KAuCl₄ (potassium tetrachloroaurate) [C2/c] by HSE → average distance from K to its 10 nearest neighbors 3.508 angstrom